Simulation summary

Formula, Symmetry, Case, measured, Functional, Remark, Result
ordered Hg0.5Zn0.5S, "P3m1, trigonal", -, -, PBE0, -, calculated widest gap near the Fermi level 2.365 eV; calculated gap between filled and empty levels 2.365 eV
Al3 As1 P2, "P3m1, trigonal", "Sb_As defect, 1 of 4 replaced", -, PBE+D3(BJ), doubtful: it includes the strain energy of another functional's geometry, substitution energy 1.14 eV
Pt3Ga, R-3m, -, -, PBEsol, -, lattice constant a 5.501 Å; lattice constant c 6.734 Å; density 18.49 g/cm³; mean distance to the nearest neighbour 2.750 Å; mean distance from Ga to its 12 nearest neighbours 2.750 Å
Hf1 Pt1 S2 Te2, "Pm, monoclinic", "2D slab, number of layers: 1", -, r2SCAN+rVV10, -, density of states within about 0.2 eV of the Fermi level 0.261 states/eV per atom
scandium aluminate (ScAlO3), "R3c, rhombohedral", -, "ScAlO3 (Pnma): transverse speed of sound 4.86 km/s (polycrystal, bulk density 4.15 g/cm3); ScAlO3 (perovskite, Pnma): longitudinal speed of sound 10.08 km/s (isotropic aggregate value)", SevenNet-l3i5+D3(BJ) (machine-learned potential), -, elastic constant C44 100.7 GPa; highest zone-centre vibration of the computed cell 703.0 cm⁻¹; Poisson's ratio (Hill average) 0.282; longitudinal speed of sound in a polycrystal 8.965 km/s; transverse speed of sound in a polycrystal 4.940 km/s; elastic Debye temperature 765.1 K
Co1 Ni2 Pd1 Si8, "Pmm2, orthorhombic", -, -, r2SCAN, -, density 5.211 g/cm³; mean distance to the nearest neighbour 2.324 Å; lattice constant a 3.834 Å; lattice constant b 5.486 Å; lattice constant c 7.688 Å; mean distance from Ni to its 8 nearest neighbours 2.339 Å
ordered Hf0.5Zr0.5N, "Pmmn, orthorhombic", "(001) surface, 16.5 Å slab", -, PBE, -, mean distance to the nearest neighbour 2.259 Å; distance between the film's outermost nuclei 15.15 Å; shortest distance between two atoms 2.211 Å
ordered Ta0.6Nb0.4C, "C2/m, monoclinic", "neutral N_i defect, 30-atom supercell", -, PBEsol, -, density of states within about 0.4 eV of the Fermi level 0.311 states/eV per atom